We ran DFT (PBEsol) on a (010)-oriented VNbO4 surface (Cmm2) (10.0 Å thin film) and found that its net spin moment is 0.29 μB/atom.

We ran DFT (r2SCAN) on a (100)-oriented BaMn2PAs surface (I4mm) (7.6 Å thin film) and found that its net spin moment is 1.08 μB/atom.